Q: What does rev-vdW-DF2 give for the band of the antisymmetric Si-O stretch of O bonded to two Si and Y (one mode per cell) at the reacting site after the step Y-O-H* + HfCl4 → Y-O-HfCl3* + HCl (earlier: YCp3 binds at O-H and loses Cp as CpH, then H2O replaces the grafted group's Cp with OH, releasing CpH (twice)) on OH-terminated α-cristobalite SiO$_{2}$(101) with 4.9 single Si-OH groups per nm² (supercell cross-section 1.6 nm²) (remark: not checked against measurements; one OH had gained or lost an atom beforehand, which the equation doesn't show; the product may have lower forms)?
A: The IR intensity per cell with the field normal to the surface is 0.3 km/mol.